M06-SX predicts that an arsenic-for-sulfur substitution (next to 4 Cd) in CdZnS2 [Pmm2] (on 1 of 12 sublattice sites) (remark: doubtful) has a net μ_spin per cell of 0.002 μB and a maximum local spin moment of 0.000 μB.